First-principles data

Rb1 Sn3 [P6₃/mmc, #194] was studied in r²SCAN+rVV10, where its net magnetic moment equals 0.00 μB per atom.
B1 Ir6 Nb2 [Fm3̄m, #225] was studied in r²SCAN, where its density equals 17.63 g/cm³, its energy above competing phases equals 99 meV/atom, its cohesive energy equals 7.40 eV/atom and its states at Fermi level equals 0.51 per eV per atom.
Within HSE06+D3, Cu3NbTe2Se2 [Cmm2] is found to have a net magnetic moment of 0.00 μB per atom.
Within r²SCAN+D4, a (0 4 1)-oriented surface of Se5 Ta1 [Cmcm, #63] is found to have a work function of 4.52 eV.